Calculated properties

At the rev-vdW-DF2//r²SCAN+rVV10 level, the etch step *Ti + *OH + HF(g) → *Ti-F + H2O(g) (HF turning OH into H2O) on TiN(111), with a full layer of O in the places of the next N, and H on one O in three (0.93 nm² cell) (remark: not checked against measurements) shows an activation barrier (from the adsorbed state) of 1.91 eV, a transition-state energy (relative to the separated reactants) of 1.29 eV and a reverse barrier (from an intermediate) of 1.97 eV. According to optB88-vdW//r²SCAN+rVV10, the reaction O-H* + MoO2Cl2 → O-MoOCl2(OH)* on model native oxide of Mo: a-MoO$_{3}$, 4.1 OH nm⁻² (1.46 nm² cell) (remark: r2SCAN+rVV10 missed its lab check on barriers; an approximate top, which may be no true saddle; one patch of a glass that a learned potential made) has an activation barrier (from the adsorbed state) of 0.59 eV and a transition-state energy (relative to the separated reactants) of -0.36 eV. At the RPBE//r²SCAN+rVV10 level, the reaction Ta(NtBu)(NMe2)3 → Ta(NtBu)(NMe2)2* + NMe2* (Ta(NtBu)(NMe2)3 = (tert-butylimido)tris(dimethylamido)tantalum) on bare Ru(0001) (1.01 nm² cell) (remark: r2SCAN+rVV10 missed its lab check on barriers; crowded by its periodic images) shows an activation barrier (from the adsorbed state) of 0.26 eV and a transition-state energy (relative to the separated reactants) of 1.02 eV. According to HSE06-D3(BJ)//r²SCAN+rVV10, the etch step (*Si)(*SiH)2SiH + MeOH(g) → (*Si)(*SiH)2Si(OCH3) + H2(g) (MeOH replacing H) on Si(110) with a monolayer of H (one on each outermost Si atom) (1.25 nm² cell) (remark: r2SCAN+rVV10 missed its lab check on barriers) has an activation barrier (from the adsorbed state) of 1.60 eV, a transition-state energy (relative to the separated reactants) of 1.39 eV, a reverse barrier (from the adsorbed products) of 2.02 eV and an overall barrier (largest rise from any state to a later one, desorption included) of 1.60 eV. At the rev-vdW-DF2//r²SCAN+rVV10 level, the etch step (*N)2(*NH)SiF + HF(g) → (*N)2SiF2···*NH2 (HF adding across the Si-N back bond (to *NH); biaxially strained by +2%) on β-Si$_{3}$N$_{4}$(0001) with a mixed termination of 6.0 NH$_{2}$ nm⁻² and 6.0 NH nm⁻² (1.56 nm² cell) (remark: r2SCAN+rVV10 missed its lab check on barriers) shows an activation barrier (from the adsorbed state) of 1.00 eV, a transition-state energy (relative to the separated reactants) of 0.53 eV and a reverse barrier of 0.37 eV. At the r²SCAN+rVV10 level, the reaction Si2H6(g) + H* → SiH3* + SiH4(g) (exchange with a surface group; the molecule's Si atom gives one of its own H atoms to the leaving group, and takes the surface's) at a surface Ge atom next to Si on Si(001)-(2×1):H (2.36 nm² cell) (remark: not checked against measurements; a higher saddle may lie on the way) shows an activation barrier (from the adsorbed state) of 1.89 eV, a transition-state energy (relative to the separated reactants) of 1.55 eV, a reverse barrier (from an intermediate) of 2.17 eV and an overall barrier (largest rise from any state to a later one, desorption included) of 1.89 eV. At the ωB97M-V//r²SCAN+rVV10 level, the reaction O-H* + O-SiH2Cl* → (O)2SiH2* + HCl (later ligand exchange; following O-H* + SiH2Cl2 → O-SiH2Cl* + HCl; the grafted Si is bonded to one O of the surface) on amorphous InGaZnO$_{4}$ surface bearing 6.9 OH groups per nm² (1.16 nm² cell) (remark: r2SCAN+rVV10 missed its lab check on barriers; may be largely strain; one patch of a glass that a learned potential made) shows an activation barrier of 0.68 eV, a reverse barrier (from an intermediate) of 0.76 eV and an overall barrier (largest rise from any state to a later one, desorption included) of 0.68 eV. At the rev-vdW-DF2//r²SCAN+rVV10 level, the reaction O-H* + SiH(NMe2)3 → O-SiH(NMe2)2* + HNMe2 (first ligand exchange) on hydroxylated bixbyite In$_{2}$O$_{3}$(111) (3.4 bridging OH nm⁻²) (1.78 nm² cell) (remark: r2SCAN+rVV10 missed its lab check on barriers) shows an activation barrier (from the adsorbed state) of 0.61 eV, a transition-state energy (relative to the separated reactants) of -0.25 eV, a reverse barrier (from the adsorbed products) of 1.38 eV and an overall barrier (largest rise from any state to a later one, desorption included) of 0.61 eV.